compound, case, theory, remark, result
clean Ir(111) surface, "C atom (bonded to 3 C, and to Ir of the surface) of intact adsorbed (1,3-cyclohexadiene)(methylcyclopentadienyl)iridium, adsorbate coverage of 0.98 per nm²", RPBE ΔSCF on r2SCAN+rVV10 geometries, "not checked against measurements; partly dissociated, with a bond stretched by over 18%", "core-level C 1s binding-energy shift (relative to C bonded to 3 C and Ir in gaseous Ir(MeCp)(chd), after adding the adsorbate-free surface's work function) -0.45 eV"
4H-CSi, "interstitial Si (Siᵢ), 4H polytype, charge -2, on the Si site with 4 C at 1.88 to 1.89 Å, atom: C with 4 Si at 1.78 to 1.92 Å, 1.9 Å from the defect", HSE06 ΔSCF on r2SCAN geometries, such values missed their lab check, carbon 1s core-electron binding energy minus its value at the same site in the defect-free lattice -1.55 eV; C 1s core-level binding energy shift relative to the average over C sites in the perfect crystal -1.52 eV
clean Ru(0001) surface, "C atom (bonded to 3 H and N; one of 2 alike) of intact adsorbed HNMe2, adsorbate coverage of 0.99 per nm²", r2SCAN ΔSCF on r2SCAN+rVV10 geometries, not checked against measurements, "core-level C 1s binding-energy shift (relative to C bonded to 3 H and N in gaseous HNMe2, after adding the adsorbate-free surface's work function) -0.77 eV; initial-state part of the C 1s shift (relative to C bonded to 3 H and N in gaseous HNMe2, after adding the adsorbate-free surface's work function) 1.83 eV; final-state (screening) part of the C 1s shift (relative to C bonded to 3 H and N in gaseous HNMe2, after adding the adsorbate-free surface's work function) -2.60 eV"
SiO2 on the polar faces of 4H-SiC (model 2), C atom (bonded to 4 Si at 1.88 to 1.98 Å; 2.0 Å from the defect's centre; 1.3 Å into the 4H-SiC from the interface at the Si face (0001) of 4H-SiC) at a Si dangling bond (backed by three C) (charge -1; 0.5 Å into the 4H-SiC from the interface at the Si face (0001) of 4H-SiC) in a stack, PBEsol ΔSCF on HSE06 geometries, atoms' shifts narrowly missed their lab check; one small model of the interface, C 1s core-level shift relative to the same atom in the defect-free structure -0.75 eV; initial-state term of ΔE_B(C 1s) relative to the same atom in the defect-free model -0.61 eV; contribution of final-state screening to the carbon 1s XPS shift compared with the same atom without the defect -0.14 eV
hydroxylated m-HfO₂(-111) with terminal and bridging OH coverages of 2.3 and 2.3 nm⁻², "C atom (bonded to 3 C) of intact adsorbed benzaldehyde, adsorbate coverage of 0.76 per nm²", HSE06 ΔSCF on r2SCAN+rVV10 geometries, not checked against measurements, core-level C 1s binding-energy shift (relative to C bonded to 3 C in gaseous benzaldehyde) 0.07 eV
amorphous SiO₂ bearing 4.1 OH groups per square nanometer, "C atom (in C4H11OSi; bonded to 3 H and Si; one of 2 alike) of the adsorbed product of the step O-H* + SiMe3(OEt) → O-SiMe2(OEt)* + CH4, adsorbate coverage of 0.69 per nm²", HSE06 ΔSCF on r2SCAN+rVV10 geometries, "not checked against measurements; one small patch, and a learned potential made the glass; the surface is metastable, as it has a lower form; the product may have lower forms", core-level C 1s binding-energy shift (relative to C bonded to 3 H and Si in gaseous SiMe3(OEt)) 0.06 eV
Si, "pair made of a substitutional N atom and the C interstitial (N_{Si}–Cᵢ), charge +1, atom: C with 4 Si at 1.86 to 2.04 Å, part of the defect", HSE06 ΔSCF on r2SCAN geometries, such values missed their lab check; one k-point can split like atoms by about 0.3 eV, C 1s core-level binding energy shift relative to substitutional C on the Si site in charge state 0 0.35 eV
bare Mo(110), "C atom (bonded to H and 2 C, and to 3 Mo of the surface) of intact adsorbed Pt(MeCp)Me3, coverage 0.89 per nm²", PBEsol ΔSCF on r2SCAN+rVV10 geometries, "not checked against measurements; partly dissociated, with a bond stretched by over 18%", "core-level C 1s binding-energy shift (relative to C bonded to H, 2 C and Pt in gaseous Pt(MeCp)Me3, 1.41, 1.43 and 2.33 Å from its heavy neighbours, after adding the adsorbate-free surface's work function) -1.05 eV"